DFT results

PBEsol run on 4H-silicon carbide, Zn on the Si site, polytype 4H, h site of the Si sublattice, defect charge -2 (remark: from a small supercell, whose images affect the defect strongly) finished: Zn–C distance to the 3 nearest C neighbors = 2.01 Å, harmonic zinc–carbon stretch constant for the 3 closest carbon atoms = 6.9 eV/Å², 4th shortest Zn–C interatomic distance = 2.03 Å, Zn–C stretching force constant for the 4th nearest C atom = 6.1 eV/Å²
HSE06 run on diamond (carbon), Zn at an interstitial site, electrically neutral (remark: from a small supercell, whose images affect the defect strongly) finished: 5th shortest Zn–C interatomic distance = 1.90 Å, Zn–C stretching force constant for the 5th nearest C atom = 11.3 eV/Å²